{"formula": "C_i near the SiO2/4H-SiC interface on the polar c-plane faces", "case": "3.3 Å into the amorphous SiO2 from interface 1, the Si face, (0001), of 4H-SiC against SiO2, bonded to 1 O + 1 Si at charge +2, bonded to 1 O + 2 Si at charge -2", "xc": "HSE", "remark": "one site in one model; includes a wider rearrangement of the stack; this method missed its lab check", "+2/+1 CTL referenced to the 4H-SiC VBM [eV]": 0.30, "+2/+1 transition level below the CBM of 4H-SiC [eV]": 2.84, "(+2/+1) charge transition level above the VBM of amorphous SiO2 [eV]": 2.60, "E_CBM(a-SiO2) − ε(+2/+1) [eV]": 4.87, "+1/0 CTL referenced to the 4H-SiC VBM [eV]": 0.53, "+1/0 transition level below the CBM of 4H-SiC [eV]": 2.61}